Computed values

Within MACE-MPA-0 (machine-learned potential), tetragonal Sr₃AsClBr₂ (space group P4/mmm) (+0.5% (001) biaxial strain) is found to have a strain energy per atom of 0.448 meV atom⁻¹ and a mean biaxial stress (tension positive) of 0.408 GPa. orthorhombic Al₃P₂As (space group Immm) was studied in SevenNet-l3i5 (machine-learned potential), where its arithmetic mean of the Voigt and Reuss shear moduli equals 40.26 GPa, its Young's modulus (Voigt–Reuss–Hill average) equals 105.0 GPa, its Hill-averaged Poisson ratio equals 0.303, its aggregate compressional wave velocity VP equals 6.305 km s⁻¹, its polycrystalline transverse sound velocity equals 3.350 km s⁻¹ and its Debye temperature from elastic wave velocities equals 435.1 K. Within PET-OMat-S (machine-learned potential), Mn2Ge (space group P63/mmc) (-3% uniaxial strain along [0001]) is found to have a cell volume per atom of 12.6 Å³/atom. triclinic C₄H₁₀S (space group P1) was studied in HSE06+D3(BJ), where its cell volume per atom equals 9.3 Å³/atom. cubic BaBiS₃ (space group Pm-3m) was studied in MACE-MPA-0 (machine-learned potential), where its aggregate compressional wave velocity VP equals 3.828 km s⁻¹, its polycrystalline transverse sound velocity equals 1.854 km s⁻¹ and its Debye temperature from elastic wave velocities equals 200.9 K. Within MACE-MPA-0 (machine-learned potential), tetragonal Mg₂CuAlTe₄ (space group I-42m) is found to have a bulk modulus B of 43 GPa. LaAuZnBi2 (space group P3m1) was studied in PBEsol, where its lowest ω_opt(Γ) (< 0 if imaginary) equals 48.74 cm⁻¹. Within r2SCAN, Mn2Hg2S3Te (space group Pmmm) (remark: not the ground state) is found to have a cell volume per atom of 21.7 Å³/atom.